Q: What does transition-state theory on r²SCAN+rVV10 give for the reaction MoF6 → MoF5* + F* at a full inhibitor layer of pyridine (bound by pyridine → C5H4N* + ½ H2; 4.7 per nm²), less one molecule per cell, on pristine W(110) (at a gas pressure of 10 Pa, in a 1.48 nm² simulation cell) (remark: not checked against measurements; from a constrained structure, not a true saddle; the adsorbed precursor is ionized, so this holds only at about one per cell; the inhibitors move aside, over an unknown barrier; the rate leaves out the wait in a deeper state, so may be far too fast; the top may be a constrained point on the way into the layer; with estimated vibrations)?
A: The Arrhenius parameter E_a for the rate constant from the adsorbed state at 400 °C is 0.05 eV, the log₁₀ of the Arrhenius prefactor for the surface reaction starting from the adsorbed state, in s⁻¹, at 400 °C is 12.2 and the lg(k/s⁻¹) for the reaction starting from the adsorbed state, 400 °C is 11.8.

Task: estimate the transition-state theory on rev-vdW-DF2//r²SCAN+rVV10 result for the reaction Mo(CO)6 → Mo(CO)5* + CO at a full inhibitor layer of (dimethylamino)trimethylsilane (bound by SiMe3(NMe2) + H* → SiC3H9* + C2H7N; 2.8 per nm²), less one molecule per cell, on amorphous SiO2 surface bearing 4.1 OH groups per nm² (at a gas pressure of 10 Pa, in a 1.45 nm² simulation cell) (remark: not checked against measurements; one patch of a glass that a learned potential made; the slab has a lower form; with estimated vibrations).
Answer: Arrhenius parameter E_a for the rate constant from the adsorbed state at 250 °C 1.44 eV, lg(k/s⁻¹) for the reaction starting from the adsorbed state, 250 °C -1.1, log10(k_rev/s⁻¹) at 250 °C 9.9, E_A (Arrhenius) for volatile product desorption at 250 °C 0.06 eV, 250 °C desorption rate constant of the gaseous product, as log10(k/s⁻¹) 12.9 and log10 of the reaction probability at 250 °C -13.8

Q: What does transition-state theory on rev-vdW-DF2//r²SCAN+rVV10 give for the reaction HfCl4 → HfCl3* + Cl* at a full inhibitor layer of butanal (bound by butanal → C4H7O* + ½ H2; 5.6 per nm²) on bare (100) face of TiN (at a gas pressure of 10 Pa, in a 1.78 nm² simulation cell) (remark: not checked against measurements; an unconfirmed saddle; its electronic state is in doubt; other bonds change too; with estimated vibrations)?
A: The Arrhenius parameter E_a for the rate constant from the adsorbed state at 250 °C is 0.19 eV, the lg(k/s⁻¹) for the reaction starting from the adsorbed state, 250 °C is 9.8 and the log10 of the forward turnover frequency in s⁻¹ at 250 °C, neglecting the reverse reaction is -0.2.

Q: What does transition-state theory on r²SCAN+rVV10 give for the reaction MoO2Cl2 → MoOCl2* + O* at a full inhibitor layer of N,N-dimethylaniline (bound by PhNMe2 → C8H10N* + ½ H2; 2.0 per nm²) on bare Mo(110) (1.54 nm² cell, gas at 10 Pa) (remark: not checked against measurements; an unconfirmed saddle; with estimated vibrations)?
A: The Arrhenius parameter E_a for the rate constant from the adsorbed state at 400 °C is 0.66 eV, the log₁₀ of the Arrhenius prefactor for the surface reaction starting from the adsorbed state, in s⁻¹, at 400 °C is 13.2, the lg(k/s⁻¹) for the reaction starting from the adsorbed state, 400 °C is 8.2, the log10(k_rev/s⁻¹) at 400 °C is 12.3 and the log10 of the forward turnover frequency in s⁻¹ at 400 °C, neglecting the reverse reaction is 4.2.

Q: What does transition-state theory on optB88-vdW//r²SCAN+rVV10 give for the reaction O-H* + TiCl4 → O-TiCl3* + HCl at a full inhibitor layer of butanethiol (bound by BuSH + OH* → C4H9S* + H2O; 2.7 per nm²), less one molecule per cell, on amorphous TiO2 surface bearing 4.1 OH groups per nm² (at a gas pressure of 10 Pa, in a 1.46 nm² simulation cell) (remark: not checked against measurements; a higher saddle may lie on the way; an unconfirmed saddle; one patch of a glass that a learned potential made; with estimated vibrations)?
A: The Arrhenius parameter E_a for the rate constant from the adsorbed state at 250 °C is 0.79 eV, the lg(k/s⁻¹) for the reaction starting from the adsorbed state, 250 °C is 5.5, the log10(k_rev/s⁻¹) at 250 °C is 12.9 and the log10 of the reaction probability at 250 °C is 0.0.

Task: estimate the transition-state theory on HSE06-D3(BJ)//r²SCAN+rVV10 result for the reaction Ru(tmm)(CO)3 → Ru(tmm)(CO)2* + CO (Ru(tmm)(CO)3 = tricarbonyl(trimethylenemethane)ruthenium) at a full inhibitor layer of (dimethylamino)trimethylsilane (bound by SiMe3(NMe2) + H* → SiC3H9* + C2H7N; 2.5 per nm²), less one molecule per cell, on amorphous HfO2 with 6.7 OH per nm² (1.19 nm² cell, gas at 10 Pa) (remark: not checked against measurements; an unconfirmed saddle; one patch of a glass that a learned potential made; the top may be a constrained point on the way into the layer; with estimated vibrations).
Answer: Arrhenius parameter E_a for the rate constant from the adsorbed state at 250 °C 1.96 eV, lg(k/s⁻¹) for the reaction starting from the adsorbed state, 250 °C -5.7, log10(k_rev/s⁻¹) at 250 °C 5.4 and log10 of the reaction probability at 250 °C -15.6

Q: What does transition-state theory on r²SCAN+rVV10 give for the reaction Ru(EtCp)2 → C14H17Ru* + H* (by C-H scission; Ru(EtCp)2 = bis(ethylcyclopentadienyl)ruthenium) at a full inhibitor layer of acetylacetone (enol) (bound by Hacac → C5H7O2* + ½ H2; 2.7 per nm²) on pristine Co(0001) (at a gas pressure of 10 Pa, in a 1.47 nm² simulation cell) (remark: not checked against measurements; the inhibitors move aside, over an unknown barrier; with estimated vibrations)?
A: The Arrhenius parameter E_a for the rate constant from the adsorbed state at 250 °C is 2.55 eV, the log₁₀ of the Arrhenius prefactor for the surface reaction starting from the adsorbed state, in s⁻¹, at 250 °C is 13.1, the lg(k/s⁻¹) for the reaction starting from the adsorbed state, 250 °C is -11.5, the log10(k_rev/s⁻¹) at 250 °C is -0.5 and the log10 of the reaction probability at 250 °C is -23.4.

Q: What does transition-state theory on optB88-vdW//r²SCAN+rVV10 give for the reaction Mo(CO)6 → Mo(CO)5* + CO on F/NH-terminated amorphous Si3N4 (4.3 F nm⁻², 4.3 NH nm⁻²) (at a gas pressure of 10 Pa, in a 1.16 nm² simulation cell) (remark: r2SCAN+rVV10 missed its lab check on sticking probabilities; its edge-sharing tetrahedra may be unusually reactive; one patch of a glass that a learned potential made; the slab has a lower form)?
A: The Arrhenius parameter E_a for the rate constant from the adsorbed state at 250 °C is 1.33 eV, the lg(k/s⁻¹) for the reaction starting from the adsorbed state, 250 °C is 0.3, the log10(k_rev/s⁻¹) at 250 °C is 5.9 and the log10 of the reaction probability at 250 °C is -10.6.

Task: estimate the transition-state theory on HSE06-D3(BJ)//r²SCAN+rVV10 result for the reaction [C4H10O3P]H* + Ru(EtCp)2 → [C4H10O3P]Ru(EtCp)* + EtCpH (Ru(EtCp)2 = bis(ethylcyclopentadienyl)ruthenium) at a full inhibitor layer of butylphosphonic acid (bound by BuPO3H2 + OH* → PC4H10O3* + H2O; 4.5 per nm²) on hydroxylated monoclinic ZrO2(-111), with 4.5 bridging OH per nm² (1.33 nm² cell, gas at 10 Pa) (remark: not checked against measurements; the reference layer relaxed to a lower form; with estimated vibrations).
Answer: Arrhenius parameter E_a for the rate constant from the adsorbed state at 250 °C 3.20 eV, lg(k/s⁻¹) for the reaction starting from the adsorbed state, 250 °C -18.4, log10(k_rev/s⁻¹) at 250 °C 4.4, E_A (Arrhenius) for volatile product desorption at 250 °C 0.84 eV, 250 °C desorption rate constant of the gaseous product, as log10(k/s⁻¹) 8.2 and log10 of the reaction probability at 250 °C -30.2

Task: estimate the transition-state theory on optB88-vdW//r²SCAN+rVV10 result for the reaction O-H* + Ru(EtCp)2 → O-Ru(EtCp)* + EtCpH (Ru(EtCp)2 = bis(ethylcyclopentadienyl)ruthenium) at a full inhibitor layer of (dimethylamino)trimethylsilane (bound by SiMe3(NMe2) + H* → SiC3H9* + C2H7N; 2.7 per nm²) on amorphous Al2O3 surface bearing 7.2 OH groups per nm² (at a gas pressure of 10 Pa, in a 1.11 nm² simulation cell) (remark: not checked against measurements; a higher saddle may lie on the way; from a constrained structure, not a true saddle; one patch of a glass that a learned potential made; the slab has a lower form; with estimated vibrations).
Answer: Arrhenius parameter E_a for the rate constant from the adsorbed state at 250 °C 3.44 eV, lg(k/s⁻¹) for the reaction starting from the adsorbed state, 250 °C -21.3 and log10 of the reaction probability at 250 °C -30.5

Q: What does transition-state theory on optB88-vdW//r²SCAN+rVV10 give for the reaction HfCl4 → HfCl3* + Cl* at a full inhibitor layer of butanethiol (bound by BuSH → C4H9S* + ½ H2; 6.1 per nm²) on pristine Cu(111) (at a gas pressure of 10 Pa, in a 1.48 nm² simulation cell) (remark: not checked against measurements; a higher saddle may lie on the way; an inhibitor lifts off the surface, over an unknown barrier; includes a rearrangement of the surface; the inhibitors move aside, over an unknown barrier; with estimated vibrations)?
A: The Arrhenius parameter E_a for the rate constant from the adsorbed state at 250 °C is 2.18 eV, the lg(k/s⁻¹) for the reaction starting from the adsorbed state, 250 °C is -8.2 and the log10 of the reaction probability at 250 °C is -21.5.

Q: What does transition-state theory on r²SCAN+rVV10 give for the reaction OH* + aniline → NHPh* + H2O on amorphous InGaZnO4 with 6.9 OH per nm² (1.16 nm² cell, gas at 10 Pa) (remark: this method missed its lab check on sticking probabilities; one patch of a glass that a learned potential made; the slab has a lower form)?
A: The Arrhenius parameter E_a for the rate constant from the adsorbed state at 250 °C is 0.71 eV, the log₁₀ of the Arrhenius prefactor for the surface reaction starting from the adsorbed state, in s⁻¹, at 250 °C is 13.3, the lg(k/s⁻¹) for the reaction starting from the adsorbed state, 250 °C is 6.5, the log10(k_rev/s⁻¹) at 250 °C is 10.3 and the log10 of the reaction probability at 250 °C is -3.8.

Task: estimate the transition-state theory on optB88-vdW//r²SCAN+rVV10 result for the reaction O-H* + Ru(acac)2(CO)2 → O-Ru(acac)(CO)2* + Hacac (Ru(acac)2(CO)2 = bis(acetylacetonato)dicarbonylruthenium) on amorphous Ta2O5 surface bearing 4.7 OH groups per nm² (at a gas pressure of 10 Pa, in a 1.27 nm² simulation cell) (remark: r2SCAN+rVV10 missed its lab check on sticking probabilities; crowded by its periodic images; one patch of a glass that a learned potential made; the saddle may be that of another motion; the slab has a lower form).
Answer: Arrhenius parameter E_a for the rate constant from the adsorbed state at 250 °C 1.40 eV, lg(k/s⁻¹) for the reaction starting from the adsorbed state, 250 °C 0.0, log10(k_rev/s⁻¹) at 250 °C 11.0 and log10 of the reaction probability at 250 °C -3.8

Q: What does transition-state theory on r²SCAN+rVV10 give for the reaction hexyne → C6H9* + H* (by C-H scission; hexyne = 3-hexyne) on pristine Ru(0001) (at a gas pressure of 10 Pa, in a 1.01 nm² simulation cell) (remark: this method missed its lab check on sticking probabilities)?
A: The Arrhenius parameter E_a for the rate constant from the adsorbed state at 250 °C is 0.25 eV, the log₁₀ of the Arrhenius prefactor for the surface reaction starting from the adsorbed state, in s⁻¹, at 250 °C is 13.2, the lg(k/s⁻¹) for the reaction starting from the adsorbed state, 250 °C is 10.7, the log10(k_rev/s⁻¹) at 250 °C is 6.9 and the log10 of the reaction probability at 250 °C is 0.0.

Q: What does transition-state theory on optB88-vdW//r²SCAN+rVV10 give for the reaction HfCl4 → HfCl3* + Cl* at a full inhibitor layer of acetylacetone (enol) (bound by Hacac → C5H7O2* + H*; 2.6 per nm²) on bare C54-TiSi2(001) slab (at a gas pressure of 10 Pa, in a 1.57 nm² simulation cell) (remark: not checked against measurements; an unconfirmed saddle; other bonds change too; the inhibitors move aside, over an unknown barrier; the slab has a lower form; with estimated vibrations)?
A: The Arrhenius parameter E_a for the rate constant from the adsorbed state at 250 °C is 1.17 eV, the lg(k/s⁻¹) for the reaction starting from the adsorbed state, 250 °C is 1.9, the log10(k_rev/s⁻¹) at 250 °C is 9.5 and the log10 of the forward turnover frequency in s⁻¹ at 250 °C, neglecting the reverse reaction is -7.2.

Q: What does transition-state theory on optB88-vdW//r²SCAN+rVV10 give for the reaction O-H* + Ru(tmm)(CO)3 → O-Ru(CO)3(tmm·H)* (Ru(tmm)(CO)3 = tricarbonyl(trimethylenemethane)ruthenium) at a full inhibitor layer of aniline (bound by aniline + OH* → C6H6N* + H2O; 4.2 per nm²) on Cu2O(100) with 5.6 bridging OH per nm² (a model of copper's native oxide) (1.43 nm² cell, gas at 10 Pa) (remark: not checked against measurements; from a constrained structure, not a true saddle; with estimated vibrations)?
A: The Arrhenius parameter E_a for the rate constant from the adsorbed state at 250 °C is 4.17 eV, the lg(k/s⁻¹) for the reaction starting from the adsorbed state, 250 °C is -27.3 and the log10 of the reaction probability at 250 °C is -39.7.